Computed values

Zr$_3$GaN (Cmcm), -2% uniaxial strain along [001]; PBEsol; V/N 17 Å³/atom
Ba2BiH (P4/nmm); r2SCAN; calculated energy gap 0.9 eV
Ga$_5$P$_2$AsSb$_2$ (I$\bar{4}$m2), -1% biaxial strain in the (001) plane; r2SCAN; V/N 24 Å³/atom
PbGeAs$_2$O$_8$ (C2/m), on the lattice of BaGeAs2O8; r2SCAN; elastic Debye temperature θ$_D$ 365.6 K